## Hf2AlB6 (space group P6/mmm)
r²SCAN results
interband ε2 (3 eV): 15
interband ε2 (5 eV): 9.8

## LaNiAgGa2 (space group P4/nmm)
r²SCAN results
interband ε2 (3 eV): 9.4
interband ε2 (5 eV): 8.1

## Pt2Te (space group C2/m)
r²SCAN results
interband ε2 (0.5 eV): 91
interband ε2 (0.75 eV): 70
interband ε2 (1 eV): 48
interband ε2 (1.25 eV): 33
interband ε2 (1.5 eV): 28
interband ε2 (2 eV): 21

## rock-salt zirconium mononitride
r²SCAN results
interband ε2 (0.5 eV): 1.3
interband ε2 (0.75 eV): 0.62
interband ε2 (1 eV): 0.41
interband ε2 (1.25 eV): 0.30
interband ε2 (1.5 eV): 0.23
interband ε2 (2 eV): 0.31

## ScMgZrAl (space group #216)
r²SCAN results
interband ε2 (3 eV): 14
interband ε2 (5 eV): 3.4

## YRhGa4 (space group Pmma)
r²SCAN results
interband ε2 (3 eV): 17
interband ε2 (5 eV): 10

## La10Ga3Bi3 (space group #189)
r²SCAN results
interband ε2 (3 eV): 9.7
interband ε2 (5 eV): 7.8

## TmPdAl (space group #62)
r²SCAN results
interband ε2 (3 eV): 8.6
interband ε2 (5 eV): 6.6

## Sc6Ru5Cu (space group Immm)
r²SCAN results
interband ε2 (0.5 eV): 59
interband ε2 (0.75 eV): 30
interband ε2 (1 eV): 27
interband ε2 (1.25 eV): 19
interband ε2 (1.5 eV): 13
interband ε2 (2 eV): 13

## ScAg2In (space group P63/mmc)
r²SCAN results
interband ε2 (3 eV): 14
interband ε2 (5 eV): 6.4

## Y4SnGeTe2 (space group #119)
r2SCAN+rVV10 results
interband ε2 (0.5 eV): 15
interband ε2 (0.75 eV): 15
interband ε2 (1 eV): 16
interband ε2 (1.25 eV): 16
interband ε2 (1.5 eV): 14
interband ε2 (2 eV): 11

## ErCuAl (space group #189)
r²SCAN results
interband ε2 (3 eV): 13
interband ε2 (5 eV): 6.7

## Sr2PdAgAl4 (space group #38)
r²SCAN results
interband ε2 (3 eV): 11
interband ε2 (5 eV): 4.1

## Sc3AgAl3Si2 (space group #189)
r²SCAN results
interband ε2 (0.5 eV): 44
interband ε2 (0.75 eV): 29
interband ε2 (1 eV): 33
interband ε2 (1.25 eV): 26
interband ε2 (1.5 eV): 25
interband ε2 (2 eV): 22

## LaAu2GeSi (space group #107)
r²SCAN results
interband ε2 (0.5 eV): 17
interband ε2 (0.75 eV): 27
interband ε2 (1 eV): 30
interband ε2 (1.25 eV): 23
interband ε2 (1.5 eV): 19
interband ε2 (2 eV): 19

## Rh5IrPt4 (space group #123)
r²SCAN results
interband ε2 (3 eV): 14
interband ε2 (5 eV): 4.1

## NiPt2Au (space group P4/mmm)
r²SCAN results
interband ε2 (3 eV): 11
interband ε2 (5 eV): 4.8

## HfVB3 (space group #63)
r²SCAN results
interband ε2 (0.5 eV): 65
interband ε2 (0.75 eV): 44
interband ε2 (1 eV): 36
interband ε2 (1.25 eV): 31
interband ε2 (1.5 eV): 27
interband ε2 (2 eV): 21

## W2Cr3Fe (space group #166)
r²SCAN results
interband ε2 (3 eV): 24
interband ε2 (5 eV): 19

## Sr4YbF10 (space group #139)
r²SCAN results
interband ε2 (0.5 eV): 0.10
interband ε2 (0.75 eV): 0.07
interband ε2 (1 eV): 0.05
interband ε2 (1.25 eV): 0.17
interband ε2 (1.5 eV): 0.44
interband ε2 (2 eV): 0.54

## AuZn3 (space group #194)
r²SCAN results
interband ε2 (0.5 eV): 28
interband ε2 (0.75 eV): 22
interband ε2 (1 eV): 17
interband ε2 (1.25 eV): 7.1
interband ε2 (1.5 eV): 3.8
interband ε2 (2 eV): 24

## Mg3Au3Ga2 (space group #12)
r²SCAN results
interband ε2 (0.5 eV): 123
interband ε2 (0.75 eV): 90
interband ε2 (1 eV): 57
interband ε2 (1.25 eV): 39
interband ε2 (1.5 eV): 27
interband ε2 (2 eV): 17

## TaNbSb4 (space group Cm)
r²SCAN results
interband ε2 (3 eV): 22
interband ε2 (5 eV): 15

## GaAl (space group #12)
r²SCAN results
interband ε2 (3 eV): 4.4
interband ε2 (5 eV): 0.93

## Ba2RhAuN (space group P4/mmm)
r2SCAN+rVV10 results
interband ε2 (3 eV): 6.1
interband ε2 (5 eV): 5.8

## TiNb3In2C2 (space group #156)
r²SCAN results
interband ε2 (3 eV): 18
interband ε2 (5 eV): 15

## Sr2Ag2Al (space group #12)
r²SCAN results
interband ε2 (3 eV): 4.3
interband ε2 (5 eV): 3.2

## Y8CTe3S3 (space group #166)
r2SCAN+rVV10 results
interband ε2 (0.5 eV): 13
interband ε2 (0.75 eV): 23
interband ε2 (1 eV): 22
interband ε2 (1.25 eV): 16
interband ε2 (1.5 eV): 11
interband ε2 (2 eV): 8.3

## Zr3RhIr2 (space group #71)
r²SCAN results
interband ε2 (0.5 eV): 38
interband ε2 (0.75 eV): 40
interband ε2 (1 eV): 30
interband ε2 (1.25 eV): 27
interband ε2 (1.5 eV): 24
interband ε2 (2 eV): 24

## Zr5PdIn4 (space group #123)
r²SCAN results
interband ε2 (3 eV): 14
interband ε2 (5 eV): 12

## MgPd2Si (space group Pnma)
r²SCAN results
interband ε2 (0.5 eV): 52
interband ε2 (0.75 eV): 50
interband ε2 (1 eV): 34
interband ε2 (1.25 eV): 23
interband ε2 (1.5 eV): 19
interband ε2 (2 eV): 17

## G-phase Zr6Ni16Ge7
r²SCAN results
interband ε2 (3 eV): 14
interband ε2 (5 eV): 7.2